Calculations on interstitial F (F_i) diffusion in fcc Pt (path: the lowest for long-range travel) with RPBE yield a diffusion energy barrier of 0.60 eV.
Calculations on a Ga atom (neighbours O at 1.86, 1.89, 1.94, 2.07 and 2.08 Å; nearest metal Ga at 3.05 Å; 2.65 Å from the defect) at interstitial H (charge +1; as a hydroxyl; nearest metals Ga at 2.4 Å, Ga at 2.7 Å, Zn at 2.7 Å, Ga at 2.8 Å and Ga at 3.2 Å) in amorphous-phase InGaZnO4 with r2SCAN meta-GGA (remark: not checked against measurements; a learned potential made the glass; includes a lasting rearrangement of the glass; without the cell's charged background, about 0.2 eV higher per unit of positive charge; with the core hole its sign may differ) yield an initial-state Ga 1s core-level shift (CLS) from the mean Ga binding energy in the defect-free film of 0.41 eV and a defect-induced initial-state shift in the Ga 1s binding energy of the same atom of 0.32 eV.
With DD-RSH-CAM, we obtain for Al-site B in α-Al2O3 a B–O nearest-neighbour bond length for charge +4 of 1.39 Å, an off-centre displacement of the B atom at charge +4 of 0.89 Å, a B–O nearest-neighbour bond length for charge +3 of 1.44 Å, an off-centre displacement of the B atom at charge +3 of 0.72 Å, a B–O nearest-neighbour bond length for charge +1 of 1.40 Å and an off-centre displacement of the B atom at charge +1 of 0.83 Å.
Calculations on a superlattice of alternating (111) layers of rock-salt MgO and BeO (layers 5 and 1 cation planes thick, unstressed C2/m cell, pseudo-cubic axes ordered a ≤ b ≤ c, one domain at 0 K, strain held fixed) with DFT-LDA (remark: not checked against measurements; r2SCAN+rVV10 misses the rise in permittivity seen in real (Be,Mg)O films) yield an average static dielectric constant of 9.45, a static permittivity ε_⊥ perpendicular to the layers of 8.72, a static dielectric constant along a of 8.88, a static relative permittivity along the b axis of 8.99 and a static relative permittivity along the c axis of 10.5.